DFT results

According to r²SCAN+rVV10, monoclinic P21/c ZrO2 with 6.25% cation-site Ga doping and 1.56% of O sites vacant for charge compensation (clamped to the polar phase's (111) plane at +1% biaxial strain, in its own lowest orientation, one quasi-random Zr30Ga2O63 cell) has a volumetric mass density of 6.051 g/cm3 and an effective polar vibrational mode frequency of 328 cm^-1. At the DFT (r2SCAN) level, interstitial N (N(i)) diffusion in cubic platinum dialuminide in No. 225 (at the highest saddle for diffusion in three dimensions, N next to 2 Al and 1 Pt) shows a lower vibrational energy ħω of N perpendicular to the migration path (host atoms fixed) of 37 meV and a higher vibrational energy ħω of N perpendicular to the migration path (host atoms fixed) of 92 meV. According to r²SCAN on r²SCAN+rVV10 geometries, a C atom (bonded to H and 2 C, and to Ir of the surface) of intact adsorbed hexafluoroacetylacetone (enol) on bare Ir(111) surface (coverage 0.98 per nm²) has a Bader effective charge of carbon in the ground state of -0.06 e, a C Bader charge (core-hole state, incl. hole charge) of -1.11 e and an extra electrons in the adsorbate's Bader volumes with the core hole relative to the ground state (overestimate of charge transfer) of 0.86. At the ωB97M-V/SMD//B3LYP-D4 with no outer waters level, [Ru(H2NSO3)(H2O)5]²⁺ in aqueous solution (octahedral, doublet, ligand bound by 1 amide N; ligand, in any protonation state: sulfamate) shows a HOMO energy of -10.730 eV, an E_LUMO (possibly a diffuse state) of -1.751 eV, a continuum-model energy of solvation of -1134.9 kJ mol⁻¹ and a μ about the COM of 26.52 D. At the PBE0-D3(BJ)/SMD//B3LYP-D4 with no outer waters level, the aqueous equilibrium [SiO(OH)3]⁻ + C2H4O2 ⇌ [Si(C2H3O2)(OH)4]⁻ (ligand, in any protonation state: acetate) (remark: not checked against measurements, and ωB97M-V/SMD's mean absolute error on binding constants is 8.1 log units) shows a log10 equilibrium constant (25 °C) of 0.9. At the HISS level, an interfacial Ge dangling bond (Si₂Ge back-bonds) at SiO2 on unstrained Si0.25Ge0.75(001) (1.4 Å into the Si0.25Ge0.75 from interface 1, total charge 0, reaction: Ge• + H2 → Ge-H + H) (remark: one path at one site in one model; the released atom ends up bonded, not free; the same calculation in HSE06 missed its lab check) shows an EIS relative to neutral DB + H2(g) of 0.15 eV, a transition-state energy relative to the isolated neutral dangling bond and gas-phase H2 of 1.53 eV, a FS energy referenced to the separated reactants, neutral dangling bond and gas-phase H2 of 0.38 eV and a reaction energy for infinitely separated reactants and products of 1.37 eV. According to DFT (PBEsol), rhombohedral Rh3Se8 (rhodium selenide) in No. 148 (r2SCAN structure) has a ⟨vF⟩ of 4.03 ×10⁵ m/s. At the optB86b-vdW level, a parallel bilayer of H-WTe2 on H-MoTe2 in AbA CaC stacking (sites lettered from the bottom, anions in capitals, strained to a common lattice) (remark: not checked against measurements) shows a potential step ΔV (upper minus lower vacuum) of 98.3 mV, a rigid-layer shear mode frequency of 15.3 cm^-1 and a rigid-layer breathing mode frequency of 23.3 cm^-1. According to transition-state theory on ωB97M-V//r²SCAN+rVV10, W(CO)6 adsorbed on amorphous Al2O3 with 7.2 OH per nm² (1.11 nm² cell) (remark: not checked against measurements; includes a surface proton's move; one patch of a glass that a learned potential made; the slab has a lower form) has an Arrhenius E_des for intact molecular desorption at 250 °C of 0.74 eV, a log10 of the molecular desorption rate constant in s⁻¹ at 150 °C of 8.4, a log10 of the molecular desorption rate constant in s⁻¹ at 250 °C of 10.2, a log10 of the molecular desorption rate constant in s⁻¹ at 350 °C of 11.3 and a log10 of the molecular desorption rate constant in s⁻¹ at 450 °C of 12.1. According to HSE06 on r²SCAN geometries, an O atom (bonded to 3 Ga; 3.58 Å from the defect) at an O vacancy holding one H (charge -1; as H on metal; the missing O was bonded to 4 Ga; nearest metals Ga at 1.7 Å, Ga at 2.0 Å, Ga at 2.2 Å, Ga at 2.2 Å and Ga at 3.3 Å) in a-In-Ga-O (cation ratio In:Ga = 1:2) (remark: such values missed their lab check; a learned potential made the glass; it may ionize in a larger cell; metals trap two of the electrons, and in HSE06 such forms are almost never as stable as charge +1) has a ¹⁷O QCC (C_Q) of 6.19 MHz. According to ωB97M-V//r²SCAN+rVV10, MoCl5 on the hydroxylated (-111) facet of monoclinic-phase HfO2 bearing both terminal (2.3 nm⁻²) and bridging (2.3 nm⁻²) OH (coverage 0.76 per nm², intact) (remark: not checked against measurements; partly dissociated, with a bond stretched by over 18%; a bond of the surface opens) has an E_ads (negative for stable adsorption) of -3.41 eV. According to r²SCAN ΔSCF, an O atom (of a hydroxyl; neighbours Ga at 1.92 Å (which has 4 O), Ga at 1.93 Å (5 O); H at 0.968 Å; 0.97 Å from the defect) at interstitial H (charge +1; as a hydroxyl; nearest metals Ga at 2.5 Å, Ga at 2.6 Å, Ga at 2.9 Å, Ga at 3.0 Å and Ga at 3.3 Å) in Ga2O3 in the amorphous phase (remark: a learned potential made the glass; without the cell's charged background, about 0.2 eV higher per unit of positive charge) has an O 1s binding energy relative to the average for oxygen in the defect-free film of 1.91 eV. At the r²SCAN+rVV10 level, an F atom (bonded to Hf; one of 2 alike) of intact adsorbed HfF4 on Ru(0001), with a quarter layer of O in hcp hollows (2×2) (coverage 0.99 per nm²) shows a fluorine–hafnium bond length of 1.90 Å and a height along the surface normal, measured from the adsorbate-free slab's topmost heavy atom of 2.1 Å. At the RPBE//rev-vdW-DF2 level, *CH2CCCCH2 → *CH2CCCCH + *H on the Co/Si-terminated CoSi2(110) facet (remark: not checked against measurements) shows a ΔE_rxn (species adsorbed separately) of 0.29 eV. According to DFT (PBEsol), interstitial La in 4H-SiC in P63mc (in the lowest form on its migration path) (remark: not checked against measurements) has a defect relaxation volume in charge state +3 at EF = E_VBM of 25.8 Å³ and a relaxation volume for q = +3, EF at the CBM of 26.3 Å³. According to r²SCAN-D4//ωB97X-D3(BJ), the reactant complex of the gas-phase ligand exchange Rh(acac)(cod) + Zn(C2H5)2 → Rh(C2H5)(cod) + Zn(C2H5)(acac) (singlet; acac: acetylacetonate, cod: 1,5-cyclooctadiene) (remark: not checked against measurements) has a ΔH_298 with respect to the isolated reactants of -42.0 kJ mol⁻¹. According to TASK, an O dangling bond (backed by two Hf) near the interface of amorphous HfO2 on monolayer WS2 (1.4 Å into the amorphous HfO2 from interface 2) (remark: one site in one model; shallow levels aren't counted) has a q (stable for all EF in the 1L-WS2 gap) of -1 e. At the harmonic transition-state theory on optB88-vdW//rev-vdW-DF2 level, RuH* → Ru* + H* on Al-terminated RuAl(100) (remark: the same calculation in rev-vdW-DF2 missed its lab check on barriers) shows a log10 of the rate constant of the forward reaction in s⁻¹ at 200 °C of 5.0, a log10 of the rate constant of the forward reaction in s⁻¹ at 300 °C of 6.3, a log10 of the rate constant of the forward reaction in s⁻¹ at 400 °C of 7.3 and a log10 kb (s⁻¹ per site, unit coverages) at 300 °C of 8.0. According to DFT (r2SCAN), a Rh-on-Si antisite (RhSi) in orthorhombic rhodium monosilicide in No. 62 has a defect relaxation volume (96-site supercell) of 4.2 Å³ and a Bader charge of the Rh antisite atom of -0.48 e. According to r²SCAN ΔSCF on r²SCAN+rVV10 geometries, a surface Ta atom (bonded to 5 N, and to O of the adsorbate; 0.3 Å below the adsorbate-free surface's top heavy atom; one of 2 alike) beside intact adsorbed MoO2Cl2 on distorted cubic TaN(100) without adsorbates (coverage 0.65 per nm²) (remark: its lab check passed, but had no case like this; the thin slab distorts; the surface is metastable, as it has a lower form; the slab is probably too thin, so it may be 0.4 eV off) has a Ta 4f7/2 CLS relative to the substrate component of 0.27 eV, a Ta 4f7/2 initial-state shift vs. the substrate line of -0.23 eV and a Ta 4f7/2 XPS shift due to final-state effects, measured from the substrate's own peak of 0.50 eV. At the DFT (PBEsol) level, polar o-HfO2 with 3.12% of the cations replaced by Ba and 1.56% of the O sites left vacant as compensation ((111) film at +3% biaxial strain, one quasi-random Hf31BaO63 cell, single domain, axis 1 the long one and 3 along the polarization as counted from fluorite) (remark: not checked against measurements; functionals disagree widely) shows a d33,eff of a clamped film along the film normal of -1.47 pm/V. According to DFT (PBEsol), diffusion of the Mn(Mo)-Va(Mo) complex in cubic molybdenum in No. 229 (path: the lowest for long-range travel) (remark: a rival form or path lies close; a doubtful electronic state; this method missed its lab check) has an Em under [100] uniaxial stress at -1% strain (most favourable orientation) of 1.121 eV and an Em under [100] uniaxial stress at +1% strain (most favourable orientation) of 1.136 eV. According to transition-state theory on ωB97M(2)//PBE0-D3(BJ), the gas-phase reaction Ta(NtBu)(NEtMe)3 + H2O → Ta(NtBu)(NEtMe)2(OH) + HNEtMe (remark: not checked against measurements; the reactants first form a complex; the barrier from the reactants' complex may be much higher) has a log10 of the pseudo-first-order rate constant in s⁻¹ at 100 Pa of co-reactant and 200 °C of 2.3, a log10 of the pseudo-first-order rate constant in s⁻¹ at 100 Pa of co-reactant and 300 °C of 2.2 and a log10 of the pseudo-first-order rate constant in s⁻¹ at 100 Pa of co-reactant and 400 °C of 2.1. According to r²SCAN+rVV10, the reaction BH3(g) + H* → BH2* + H2(g) (exchange with a surface group; the two bonds swap partners) at a surface Si atom on H-passivated Si(001)-(2×1) with −1.5% biaxial in-plane strain (2.29 nm² cell) has a zero-point energy correction to the adsorption energy before reaction of 0.13 eV and a zero-point vibrational energy (ZPVE) correction to the reaction energy between separated reactants and separated products of -0.09 eV.